First-principles data

At the r²SCAN+rVV10 level, the etch step H(g) → H (on its neighbour Si), with the surface's Si-Si parted (the first reaction of H• near the Si-Si back bond of (*Si)2(*SiH)SiH) on Si(100)-(2×1):H with one H on each dimer atom (A = 1.18 nm² per surface cell) (remark: this method missed its lab check on barriers; another bond may react more easily; no saddle was found; semilocal DFT tends to lower or remove radicals' barriers) shows an activation energy from the initial state of 0.00 eV. At the HSE06-D3(BJ)//r²SCAN+rVV10 with a ωB97M-V cluster correction level, the etch step (*O)SiF3 + CF2(g) → SiF3-CF2-*O (CF2 inserting into the Si-O back bond; once the site has reacted with 2 HF) on fluorine-covered α-cristobalite SiO2(101) at 4.9 F atoms/nm² (1.63 nm² slab model) (remark: r2SCAN+rVV10 missed its lab check on barriers) shows an activation barrier relative to the adsorbed reactants of 1.18 eV, a transition state energy ETS referenced to the free reactants of 0.74 eV and a reverse activation energy of 1.46 eV.